{"compound": "InGaSe2", "system": "sheet, two layers, turned 180°, Se over a hollow", "method": "r²SCAN+D3(BJ)", "remark": "doubtful", "IP [eV]": 5.5}